P monomer on Mo(110) | r2SCAN+rVV10 | adatom–Mo bond length (shortest) at the lowest-barrier diffusion transition state 2.34 Å | h_TS of the easiest hop (zero at the clean surface's outermost atom) 1.85 Å | Bader charge at the transition state for the most favourable hop -0.71 e | abs(μ_spin) on the adatom (Hirshfeld, easiest-hop saddle) 0.00 μB
one Ru ad-atom on Ru(0001) covered by 1.0 ML of pseudomorphic Mo | r2SCAN+rVV10 (remark: the added element's arrangement is assumed) | adatom–Mo bond length (shortest) at the lowest-barrier diffusion transition state 2.33 Å | h_TS of the easiest hop (zero at the clean surface's outermost atom) 1.80 Å | Bader charge at the transition state for the most favourable hop -0.56 e | abs(μ_spin) on the adatom (Hirshfeld, easiest-hop saddle) 0.00 μB
one carbon atom adsorbed on the bare (001) face of β-phase Mo2N | rev-vdW-DF2 | distance to the closest Mo atom at the energetically most favorable site 2.08 Å | vertical adatom height in the most favourable adsorption site, referenced to the clean surface's outermost atom 0.20 Å | QTAIM (Bader) charge at the minimum-energy site -1.27 e | absolute Hirshfeld spin moment of the adatom at its most stable site 0.00 μB
lone Mo adatom on a single pseudomorphic Mo layer supported on Ta(110) | r2SCAN+rVV10 (remark: the added element's arrangement is assumed) | adatom–Mo bond length (shortest) at the lowest-barrier diffusion transition state 2.31 Å | h_TS of the easiest hop (zero at the clean surface's outermost atom) 1.76 Å | Bader charge at the transition state for the most favourable hop -0.10 e | abs(μ_spin) on the adatom (Hirshfeld, easiest-hop saddle) 0.00 μB
Cu adatom on pseudomorphic 2 ML Mo/W(110) | r2SCAN+rVV10 (remark: the added element's arrangement is assumed) | distance to the closest Mo atom at the energetically most favorable site 2.50 Å | vertical adatom height in the most favourable adsorption site, referenced to the clean surface's outermost atom 1.88 Å | QTAIM (Bader) charge at the minimum-energy site -0.28 e | absolute Hirshfeld spin moment of the adatom at its most stable site 0.00 μB